Calculated properties

At the HSE06 ΔSCF on r2SCAN+rVV10 geometries level, a surface Hf atom (bonded to 7 O, and to Si of the adsorbate; 3.3 Å below the adsorbate-free surface's top heavy atom) beside intact adsorbed SiH2 on amorphous HfO2 with 6.7 OH per nm² (coverage 0.84 per nm²) (remark: its lab check passed, but had no case like this; one small patch, and a learned potential made the glass; its calibration, in a metal, may not carry over; at best metastable, as a reacted form is lower; a bond of the surface opens; less sure for a transition metal in a compound) shows an EB(Hf 4f7/2) (adsorbate-free surface E_vac = 0, calibrated to one experimental line) of 19.91 eV.